DFT results

DFT (PBEsol) run on tetragonal Cu5Ni(110) surface (P4/mmm, no. 123), film thickness 7.1 Å finished: mean NN distance = 2.454 Å, film thickness (nucleus to nucleus) = 5.303 Å, minimum interatomic distance = 2.410 Å
DFT (PBEsol) run on orthorhombic NiPdGe2(100) surface (Pmn21, no. 31), film thickness 8.8 Å finished: mean NN distance = 2.375 Å, film thickness (nucleus to nucleus) = 6.960 Å, minimum interatomic distance = 2.281 Å
DFT-LDA run on CuInTe2 (I-42d), (110) surface, 6.5 Å film finished: mean NN distance = 2.537 Å, film thickness (nucleus to nucleus) = 4.662 Å, minimum interatomic distance = 2.460 Å
DFT-LDA run on monoclinic CuNi3Pt2(001) surface (P2/m, no. 10), film thickness 6.2 Å finished: mean NN distance = 2.491 Å, film thickness (nucleus to nucleus) = 4.087 Å, minimum interatomic distance = 2.473 Å
DFT (PBE) run on CrB-type YGe(010) surface, film thickness 10.8 Å finished: mean NN distance = 2.855 Å, film thickness (nucleus to nucleus) = 8.154 Å, minimum interatomic distance = 2.750 Å
DFT (PBEsol) run on orthorhombic ordered In0.5Ga0.5N(100) surface (Pmn21, no. 31), film thickness 10.0 Å finished: mean NN distance = 1.957 Å, film thickness (nucleus to nucleus) = 8.748 Å, minimum interatomic distance = 1.836 Å
r2SCAN+D3(BJ) run on W2Mo2S5Se3 (Cm), sheet, 1 layer finished: mean NN distance = 2.431 Å, thickness t measured between outermost atomic centres = 3.455 Å, a = 3.222 Å, unit cell dimension b = 11.14 Å
DFT (PBEsol) run on TiO2, (001) film, about 9 Å thick, with S for the outermost O finished: mean NN distance = 1.898 Å, thickness t measured between outermost atomic centres = 9.248 Å, nearest-neighbour separation between a substitutional atom and the host film = 2.283 Å
DFT (PBEsol) run on trigonal NbTiZrN3(11-20) surface (P3m1, no. 156), film thickness 9.3 Å finished: mean NN distance = 2.078 Å, film thickness (nucleus to nucleus) = 7.711 Å, minimum interatomic distance = 1.941 Å
DFT (PBEsol) run on cadmium telluride(110) surface, film thickness 6.9 Å finished: mean NN distance = 2.768 Å, film thickness (nucleus to nucleus) = 4.964 Å, minimum interatomic distance = 2.756 Å
DFT (PBE) run on rhombohedral Pb2PF(11-20) surface (R-3m, no. 166), film thickness 8.3 Å finished: mean NN distance = 2.512 Å, film thickness (nucleus to nucleus) = 6.512 Å, minimum interatomic distance = 2.390 Å
DFT (PBE) run on trigonal Sn6CuAu5(10-10) surface (P-3m1, no. 164), film thickness 11.4 Å finished: mean NN distance = 2.769 Å, film thickness (nucleus to nucleus) = 9.781 Å, minimum interatomic distance = 2.613 Å
DFT (PBEsol) run on rhombohedral In2CTe(11-20) surface (R3m, no. 160), film thickness 3.9 Å finished: mean NN distance = 2.284 Å, film thickness (nucleus to nucleus) = 2.652 Å, minimum interatomic distance = 2.105 Å
DFT (PBE) run on monoclinic PtIrSi2(010) surface (P21/m, no. 11), film thickness 7.2 Å finished: mean NN distance = 2.358 Å, film thickness (nucleus to nucleus) = 5.424 Å, minimum interatomic distance = 2.316 Å
DFT (r2SCAN) run on orthorhombic Na3PN2O6(010) surface (Imm2, no. 44), film thickness 15.7 Å finished: mean NN distance = 1.603 Å, film thickness (nucleus to nucleus) = 13.98 Å, minimum interatomic distance = 1.266 Å
DFT (PBE) run on rhombohedral NbZrSi2(11-20) surface (R-3m, no. 166), film thickness 3.7 Å finished: mean NN distance = 2.486 Å, film thickness (nucleus to nucleus) = 2.307 Å, minimum interatomic distance = 2.452 Å
DFT (PBEsol) run on NaMoO2 (R-3m), (11-20) surface, 4.2 Å film finished: mean NN distance = 2.107 Å, film thickness (nucleus to nucleus) = 3.507 Å, minimum interatomic distance = 1.998 Å
DFT (PBEsol) run on monoclinic zirconium nitride fluoride(001) surface (P21/c, no. 14), film thickness 7.9 Å finished: mean NN distance = 2.049 Å, film thickness (nucleus to nucleus) = 7.238 Å, minimum interatomic distance = 1.868 Å
DFT (r2SCAN) run on hexagonal ordered Hf0.5Zr0.5N(11-20) surface (P-6m2, no. 187), film thickness 6.3 Å finished: mean NN distance = 2.123 Å, film thickness (nucleus to nucleus) = 4.741 Å, minimum interatomic distance = 2.057 Å
DFT (PBEsol) run on Rh2O3 (R-3c), (0001) surface, 9.2 Å film finished: mean NN distance = 1.966 Å, film thickness (nucleus to nucleus) = 7.934 Å, minimum interatomic distance = 1.905 Å
DFT (PBEsol) run on orthorhombic AgAu2(010) surface (Immm, no. 71), film thickness 6.1 Å finished: mean NN distance = 2.844 Å, film thickness (nucleus to nucleus) = 4.035 Å, minimum interatomic distance = 2.837 Å
DFT (PBEsol) run on fluorite-type In2Au(111) surface, film thickness 11.3 Å finished: mean NN distance = 2.836 Å, film thickness (nucleus to nucleus) = 9.537 Å, minimum interatomic distance = 2.833 Å
DFT (PBE) run on wurtzite zinc sulfide(11-20) surface (P63mc, no. 186), film thickness 5.8 Å finished: mean NN distance = 2.295 Å, film thickness (nucleus to nucleus) = 4.061 Å, minimum interatomic distance = 2.266 Å
DFT-LDA run on tetragonal CuPt(110) surface (P4mm, no. 99), film thickness 5.8 Å finished: mean NN distance = 2.516 Å, film thickness (nucleus to nucleus) = 3.899 Å, minimum interatomic distance = 2.419 Å
DFT (PBEsol) run on 4H-Ag (P63/mmc), (0001) surface, 16.3 Å film finished: mean NN distance = 2.856 Å, film thickness (nucleus to nucleus) = 13.97 Å, minimum interatomic distance = 2.855 Å
DFT (PBE) run on B2 nickel monoaluminide(110) surface (Pm-3m, no. 221), film thickness 10.2 Å finished: mean NN distance = 2.470 Å, film thickness (nucleus to nucleus) = 8.349 Å, minimum interatomic distance = 2.424 Å
DFT (r2SCAN) run on rhombohedral ordered Hg0.5Cd0.5S0.5Te0.5(11-20) surface (R3m, no. 160), film thickness 4.4 Å finished: mean NN distance = 2.557 Å, film thickness (nucleus to nucleus) = 3.100 Å, minimum interatomic distance = 2.471 Å
DFT-LDA run on BeGeAs2 (R3m), (11-20) surface, 7.6 Å film finished: mean NN distance = 2.246 Å, film thickness (nucleus to nucleus) = 6.165 Å, minimum interatomic distance = 2.153 Å
DFT (PBE) run on rhombohedral SnPb4SeTe4(11-20) surface (R3m, no. 160), film thickness 6.9 Å finished: mean NN distance = 2.916 Å, film thickness (nucleus to nucleus) = 4.556 Å, minimum interatomic distance = 2.673 Å
DFT (PBEsol) run on trigonal SnInAgCu(11-20) surface (P3m1, no. 156), film thickness 8.5 Å finished: mean NN distance = 2.624 Å, film thickness (nucleus to nucleus) = 6.948 Å, minimum interatomic distance = 2.450 Å
DFT (PBEsol) run on monoclinic Ga8ScBa(010) surface (C2/m, no. 12), film thickness 4.6 Å finished: mean NN distance = 2.662 Å, film thickness (nucleus to nucleus) = 3.145 Å, minimum interatomic distance = 2.498 Å
DFT (PBEsol) run on WC-type tantalum carbide(11-20) surface (P-6m2, no. 187), film thickness 7.6 Å finished: mean NN distance = 2.138 Å, film thickness (nucleus to nucleus) = 5.807 Å, minimum interatomic distance = 2.037 Å